Task: estimate the r²SCAN result for YIr3B2 in P6/mmm.
Answer: wavelength (dip in reflectance) 690 nm and reflectance (dip in reflectance) 51 %

Q: What does r2SCAN+U give for triclinic Cu<sub>3</sub>Cr<sub>4</sub>(PO<sub>4</sub>)<sub>6</sub> in P-1, #2?
A: The magnetic moment is 0.0 μB/atom.